DFT results

* SrCu$_{2}$GeS$_{4}$ in P3$_{2}$21, neutral Sr interstitial ($\mathrm{Sr_{i}}$), relative to the pure elements, supercell of 24 atoms: HSE06 hybrid DFT (remark: doubtful: it includes the strain energy of another functional's geometry) formation energy -0.25 eV
* In$_{5}$GaSe$_{3}$S$_{3}$ in P3m1: rVV10 theoretical HOMO-LUMO gap 0.102 eV
* Y$_{2}$RhPt$_{5}$ in Pbam, neutral H interstitial ($\mathrm{H_{i}}$), relative to the pure elements, supercell of 32 atoms: r2SCAN meta-GGA formation energy -0.18 eV
* TaCoSi in F$\bar{4}$3m, Nb substituting for Ta ($\mathrm{Nb_{Ta}}$), sublattice concentration 1/8: r2SCAN+rVV10 energy of substitution -0.05 eV
* Ti6ZnBi in P-6m2, Pb substituting for Bi, 1 in 6: HISS electronic density of states near the Fermi level (within about 0.4 eV) 0.613 states/eV per atom
* Ti3Nb3Ge4 in Amm2, neutral Ge vacancy (site 1 of 3), 40-atom cell, from the pure elements: PET-OMat-S (machine-learned potential) formation energy 2.76 eV
* Ba2PdTe in Imma: PET-OMAD-S+D3(BJ) (machine-learned potential) Debye characteristic temperature from elastic data 160.6 K
* CaMgTeSO$_{8}$ in P3m1: vdW-DF3-opt1 average volume per atom 13.9 Å³ per atom
* Pr2S2Te in I4/mmm: GGA-PBEsol a-axis lattice constant 4.417 angstrom, lattice parameter c 13.67 angstrom, density 5.895 g/cc, mean nearest-neighbour (NN) spacing 2.883 angstrom, mean nearest-neighbour (NN) distance of sulfur for a coordination number of 4 2.693 angstrom
* Ta5V2C7 in R-3m, P substituting for C (site 4 of 4), 14.3% P: r2SCAN meta-GGA a-axis lattice constant 3.138 angstrom, lattice parameter c 55.31 angstrom, ⟨d⟩ from the doped site to its 6 NNs 2.579 angstrom, change in average atomic volume 6.650 %
* hexagonal lutetium sesquioxide: GGA-PBEsol G$_{VRH}$ 48.23 GPa, aggregate Young's modulus Y (VRH) 131.7 GPa, single-crystal elastic constant C11 273.1 GPa, single-crystal elastic constant C12 158.2 GPa, single-crystal elastic constant C13 110.9 GPa, single-crystal elastic constant C33 199.7 GPa; vs experiment: Lu2O3 (Ia-3): Young's modulus 200 GPa (ceramic); Lu2O3 (Mn2O3 type, Ia-3): shear modulus 69.31 GPa (polycrystal, 293 K, 96% dense, resonance)
* IrCo$_{4}$Ag$_{3}$ (11$\bar{2}$0) in P3m1, film thickness 6.7 Å: r2SCAN meta-GGA mean nearest-neighbour (NN) spacing 2.506 angstrom, distance between the top and bottom atomic planes of the slab 6.033 angstrom, smallest interatomic separation 2.277 angstrom
* PtNi$_{2}$Cu$_{3}$ (010) in Cm, film thickness 3.9 Å: GGA-PBEsol workfunction 4.79 eV
* HfTiNbSn, (110)-oriented film, about 12 Å thick, with indium in place of the outermost tin: r2SCAN meta-GGA workfunction 4.48 eV
* MnPd$_{7}$ in Fm$\bar{3}$m, neutral Mn vacancy ($\mathrm{V_{Mn}}$), 32 atoms per supercell: GGA-PBEsol (remark: not the ground state) avg. 1NN radial relaxation around the defect (+ outward, − inward) -0.013 angstrom, maximum displacement of a host atom from its unrelaxed position 0.013 angstrom
* Sc$_{3}$ZrN$_{4}$ in Cmmm, neutral Sc vacancy ($\mathrm{V_{Sc}}$) (site 2 of 2), 32 atoms per supercell: r2SCAN meta-GGA electronic density of states near the Fermi level (within about 0.4 eV) 0.084 states/eV per atom